L21 InAu$_2$Lu, aluminum incorporated on the indium sublattice, 1 of 8 replaced | r2SCAN meta-GGA | lattice parameter along the a axis: 6.849 angstrom | average of the 8 shortest interatomic distances from the doping site: 2.792 angstrom | change in average atomic volume: -0.895 %
In2Ga4As5Sb [P3m1], neutral In vacancy (next to 4 As), 36-atom cell | r2SCANh (remark: doubtful: the step to a band edge, which was taken from another method's bands, may not hold here) | computed electronic gap between occupied and empty levels: 0.000 eV